First-principles data

According to PET-OMat-S (machine-learned potential), CSi₇ in Amm2 (+0.5% uniaxial strain along [010]) has a strain energy of 0.264 meV/atom and a uniaxial stress σ (positive in tension) of 0.965 GPa.